| Compound | Symmetry | System | Method | Maximum power factor per unit relaxation time (PF/τ) at 300 K [×10¹⁰ W/(m K² s)] | Maximum power factor per unit relaxation time (PF/τ) at 600 K [×10¹⁰ W/(m K² s)] | Maximum power factor per unit relaxation time (PF/τ) at 900 K [×10¹⁰ W/(m K² s)] |
|---|---|---|---|---|---|---|
| Rb2SeCl6 | Fm-3m, #225 | mobile holes (h⁺) | HSE06 + SOC | 22 | 31 | 34 |